Within DFT (r2SCAN), germanium at the coincidence-lattice interface between Mo(110) and bcc Ta(110) (most stable site, one solute atom per 0.63 nm², matched at 9:8 surface cells, rotated by 19.5°, Ta strained by 1.1% and 1.1%) (remark: an idealized interface, with no sites tried inside the Ta; an atom of the conductor has entered the other material) is found to have a shortest Ge-Mo distance from the solute of 2.58 Å, a shortest Ge-Ta distance from the solute of 2.63 Å, a Bader charge of the Ge solute of -1.03 e and a Voronoi volume of the Ge solute of 15.4 Å³.